r²SCAN+U predicts that Cd3MnO4 [Pmn21] has a ρ_calc of 6.10 g cm⁻³, an energy relative to competing phases of 65 meV/atom and a density of states at the Fermi level of 0.02 per eV per atom. r2SCAN gives Ba₃BiN₆ [Pm3̄, no. 200] a bulk modulus B_0 of 24 GPa. r2SCAN predicts that Be2AlVO6 [P-1] has a net magnetization of 0.00 μ_B/atom. r2SCAN predicts that LaGd₄Y₃O₈Te₂F₄ [Amm2, no. 38] has a volume per atom of 16.6 Å³ per atom. r2SCAN predicts that ScSbS₃ [P2₁/m, no. 11] has a net magnetization of 0.00 μ_B/atom. r2SCAN predicts that CaCu₆O₈ [Fm3̄m, no. 225] has a modulus of rigidity (G) of 45 GPa and a Young's modulus of elasticity of 123 GPa. HSE06 gives ordered In₀.₅Ga₀.₅S [R3m, no. 160] a theoretical direct gap E_g^dir of 2.39 eV, a ρ_calc of 3.83 g cm⁻³ and an energy relative to competing phases of 36 meV/atom. r²SCAN+rVV10 gives interstitial Ag in AgAuAs2Te2 [Cc] a relaxation volume of one Ag interstitial of 11.8 Å3 and a change in total magnetic moment of the cell on adding one Ag atom of 0.00 Bohr magnetons. r²SCAN+rVV10 with the gap of G₀W₀@r²SCAN, with independent particles gives Ba₂OSe [Pmmn, no. 59] (gap: G0W0, wavelength: 193, period: 100, width: 30, height: 150) a n_film(193 nm) of 2.49 and a film extinction coefficient at 193 nm of 0.96. AMSET (on r²SCAN's bands) gives HgZnAsCl [Pna2₁, no. 33] (wavelength: 355, thickness: 2000, diameter: 80, bias: 5, gap: HSE06, bands: semilocal) an electron mobility in the photodiode of 53.2 cm²/Vs and a hole mobility in the photodiode of 1.9 cm²/Vs. rev-vdW-DF2 gives ZnIn₂SnAs₄ [I4̄, no. 82] an E_f of -0.19 eV per atom. r²SCAN with independent particles and HSE06's gap, at 589 nm predicts that orthorhombic calcium hafnate has a birefringence at 589 nm (if below the direct band gap) of 0.016 and a refractive index n at 589 nm (below the direct band gap) of 1.99. r2SCAN gives the (021) surface of KNaPtTe [Pmmn] an E_surf of 0.36 J/m^2. HSE06 gives CsCrVO3F3 [Pnma] (temperature: 300) (remark: without scattering by spins) a highest principal lattice thermal conductivity at 300 K from the Peierls–Boltzmann equation with the HSE06 hybrid functional of 2.02 W/m·K, an average isotopically pure lattice thermal conductivity at 300 K (BTE, HSE06) of 1.84 W/m·K, a 300 K lattice thermal conductivity (LTC) along a from the Peierls–Boltzmann equation using HSE06 of 2.02 W/m·K, a lattice contribution to the thermal conductivity along b at 300 K (Boltzmann transport, HSE06 hybrid functional) of 1.88 W/m·K and a κ_L,c (300 K, BTE, HSE06) of 1.58 W/m·K. r²SCAN+rVV10 gives TiTeSe [P3m1, no. 156] a net magnetization of 0.00 μ_B/atom. PBEsol predicts that CaMg [Pm3̄m, no. 221] has a ρ_calc of 1.77 g cm⁻³, an energy relative to competing phases of 3 meV/atom and a density of states at the Fermi level of 0.86 per eV per atom.